Calculated properties

AgCu5Sn2 (Pm), -0.75% uniaxial strain along [100]
functional: LDA
a-axis lattice constant: 4.792 Å
b: 4.292 Å
lattice parameter c: 5.498 Å
crystallographic density Dx: 9.737 g/cm^3
avg. NN distance rNN: 2.600 Å
shortest bond length from Ag to its first coordination sphere: 2.623 Å

Ti2WRu3 (Cmmm), -0.5% uniaxial strain along [100]
functional: GGA-PBE
a-axis lattice constant: 4.383 Å
b: 13.25 Å
lattice parameter c: 3.051 Å
crystallographic density Dx: 10.93 g/cm^3
avg. NN distance rNN: 2.668 Å
shortest bond length from Ti to its first coordination sphere: 2.667 Å